| compound | symmetry | case | functional | remark | result |
|---|---|---|---|---|---|
| orthorhombic BiTaO₄ | - | Hᵢ | r2SCAN with HSE06 band edges | - | ε(−1/+1) − Ev 3.52 eV; Ec − ε(−1/+1) 0.93 eV |
| (001)-oriented Ag₂Co₃(P₂O₇)₂ surface | P1̄ | top layer O, then Ag, from the bulk band edges | r2SCAN+U | - | electron affinity (EA) 3.87 eV |
| HfO2 | Pca21 | Si on Hf's site next to a vacancy of Hf | DFT (r2SCAN) | Si_Hf–v_Hf(-4) may not be converged | metastable ε(−4/−3) − Ev 0.90 eV |
| (101)-oriented C₁₁H₁₈CdO₁₀ surface | P1̄ | top layer H (out of CdC₁₁H₅O₅), then half a plane of H, O, 2 H, 2 H, half a plane of H, 2 O, CdC₁₁H₄O₅ (out of CdC₁₁H₅O₅) and 3 H | r2SCAN+rVV10 | - | H surface-atom displacement along the outward normal, referenced to the slab center -1.10 angstrom |